substitutional S on the Si site at the MoSi2(110)/Si(001) interface, impurity sheet density 1.12×10¹⁴ cm⁻² by DFT (r2SCAN) (remark: a lone dopant may differ; an idealized interface; this method failed its lab check) -> segregation energy (from the interior of MoSi2) -2.51 eV, shift of the electron barrier (doped less clean) -0.33 eV
Cl as an interstitial at the interface of Ti3SiC2(0001) on 4H-SiC(0001), 0.76×10¹⁴ per cm² by DFT (r2SCAN) (remark: an idealized interface; this method failed its lab check on Si and Ge) -> segregation energy (from the interior of 4H-SiC) -5.09 eV, segregation energy (from the interior of Ti3SiC2) 3.48 eV, shift of the electron barrier (doped less clean) -0.08 eV
Cl_i at the Si0.5Ge0.5/Si(001) heterointerface, impurity sheet density 1.69×10¹⁴ cm⁻² by DFT (r2SCAN) (remark: the alloy is an ordered stand-in) -> segregation energy (from the interior of Si) -0.09 eV, segregation energy (from the interior of Si0.5Ge0.5) -0.02 eV, partition energy (inside Si0.5Ge0.5 less inside Si) -0.07 eV
substitutional Al on the Si site at the NiSi(010)/Si(001) interface, impurity sheet density 0.84×10¹⁴ cm⁻² by DFT (r2SCAN) (remark: an idealized interface; this method failed its lab check) -> segregation energy (from the interior of Si) -1.50 eV, segregation energy (from the interior of NiSi) -0.15 eV, shift of the electron barrier (doped less clean) 0.01 eV
SiO2/Si(111):P_Si, interface site, abrupt model, impurity sheet density 0.65×10¹⁴ cm⁻² by DFT (r2SCAN) (remark: an idealized interface; this method failed its lab check) -> segregation energy (from the interior of Si) -0.34 eV
substitutional S on the Ge site at the NiGe(010)/Ge(001) interface, impurity sheet density 0.78×10¹⁴ cm⁻² by DFT (r2SCAN) (remark: the reference site may not be converged; an idealized interface; this method failed its lab check) -> segregation energy (from the interior of Ge) -1.90 eV, segregation energy (from the interior of NiGe) -0.70 eV
S_Si at the C54-TiSi2(311)/Si(111) interface, impurity sheet density 0.43×10¹⁴ cm⁻² by DFT (r2SCAN) (remark: the contact is strongly strained; an idealized interface; this method failed its lab check) -> segregation energy (from the interior of Si) -2.47 eV, segregation energy (from the interior of C54-TiSi2) -0.65 eV
graded SiO2/Si(001) interface containing interstitial potassium, impurity sheet density 1.69×10¹⁴ cm⁻² by hybrid DFT (HSE06) (remark: a lone dopant may differ; an idealized interface; this method failed its lab check) -> segregation energy (from the interior of Si) -5.51 eV